HSE06 predicts that Zn4Ga6AlIn5 [C2/m] (remark: doubtful: it includes the strain energy of another functional's geometry) has a Zn2Ga3Al3–Zn2Ga3In3 mixing energy (Immm endmembers as reference) of 19.91 meV/atom.

vdW-DF2 gives Zn2Ga3AlIn2 [C2/m] (remark: doubtful: it includes the strain energy of another functional's geometry) a Zn2Ga3Al3–Zn2Ga3In3 mixing energy (Immm endmembers as reference) of 41.07 meV/atom.